Calculated properties

At the HSE06 hybrid DFT level, a C_O center in hexagonal La₂O₃ [P-3m1, No. 164] (total magnetic moment 1 μB for q = +3 and 2 μB for q = +2, metastable configuration at q = +3) (remark: one charge is never the lowest (negative U)) shows a generalized coordinate change ΔQ, charge states +3/+2 of 3.25 amu^½ Å and a maximum ionic displacement between the +3 and +2 charge states of 0.14 Å. At the r2SCAN meta-GGA level, Ge on Si's site next to interstitial Li in α-quartz SiO2 [P3221] (charge -1, atom: O with 1 Si at 1.59 Å, 1 Li at 1.92 Å and 1 Ge at 1.94 Å, 1.7 Å from the defect) shows a ground-state q_Bader(O) of -1.52 e and a shift in the QTAIM atomic charge of O from its value in the defect-free crystal of 0.11 e.